Computed values

Calculations on an O atom (neighbours In at 2.06 Å (which has 5 O), In at 2.06 Å (5 O), In at 2.10 Å (5 O); 3.3 Å from the defect) at an O vacancy (charge 0; the missing O was bonded to 2 In and 1 Ga; nearest metals Ga at 1.6 Å, In at 1.7 Å, In at 2.5 Å, In at 3.5 Å and In at 3.5 Å) in amorphous InGaZnO4 (cooled at 270 K/ps) with r²SCAN (remark: not checked against measurements; a learned potential made the glass; with the core hole its sign may differ) yield an O 1s binding energy shift without final-state effects, relative to the O average in the defect-free film of -0.34 eV and an initial-state ΔBE(O 1s) vs. the same atom without the defect of 0.26 eV.